Calculated properties

At the rev-vdW-DF2 level, H2* + F* → HF* + H* on Mo(110) (7.1 F/nm² precoverage) (surface cell area 1.12 nm²) (remark: not checked against measurements; the layer rearranges into a higher form than its reference, and a lower one may exist; an adsorbed state may be short-lived) shows a surface reaction energy ΔE, each adsorbate in its own cell of 0.33 eV.